Q: What does DFT (r2SCAN) give for Sr2Pd3Sn2 (C2/m)?
A: The Sr 4d partial density of states at the Fermi level per eV per Sr atom is 0.21, the Pd 4d partial density of states at the Fermi level per eV per Pd atom is 0.17, the Sn 5s partial density of states at the Fermi level per eV per Sn atom is 0.016 and the Sn 5p partial density of states at the Fermi level per eV per Sn atom is 0.45.

Q: What does DFT (r2SCAN) give for Zr5ZnAl4 (P4/mmm)?
A: The average Bader volume per Zr atom is 17.5 Å^3, the average Bader volume per Zn atom is 19.7 Å^3 and the average Bader volume per Al atom is 20.9 Å^3.

Q: What does DFT (r2SCAN) give for ScZrCS (P-3m1)?
A: The Fermi-level density of states is 0.23 per eV per atom.

Q: What does r²SCAN with spin–orbit coupling give for NaLi2TlI4 (I-42m)?
A: The energy separation of the spin-split valence bands is 60 meV, the conduction band spin-splitting energy is 25 meV and the SOC-induced spin-splitting parameter α (conduction band) is 0.33 eV Å.

Task: estimate the DFT (r2SCAN) result for Zr2TiNiPd3As4 (Pm).
Answer: plasma energy 0.96 eV, √⟨v_F²⟩ 2.45 ×10⁵ m/s, resistivity–mean free path product (ρλ) 139 ×10⁻¹⁶ Ω m², lowest Drude plasma frequency 0.77 eV, largest principal plasma frequency 1.06 eV and product of resistivity and electron mean free path along the most favourable axis 107 ×10⁻¹⁶ Ω m²

Q: What does DFT (r2SCAN) give for KAgIrF6 (P312)?
A: The electron DOS mass m_de is 7.3 m0, the conduction-band effective DOS at 300 K is 5e+20 per cm³, the energy of the next same-spin conduction band above the lowest conduction band is 2.68 eV, the valence band DOS mass is 23 m0, the hole effective density of states (Nv) at 300 K is 2.8e+21 per cm³ and the E(VB) − E(VB−1) in the spin channel of the valence-band maximum is 0.00 eV.

Task: estimate the r²SCAN+U result for Fe4Ti2O9 (P-1).
Answer: μ_0M 0.60 T

Task: estimate the r²SCAN+U result for LiNpClF4 (C2/m).
Answer: magnetic moment 0.4 Bohr magnetons per atom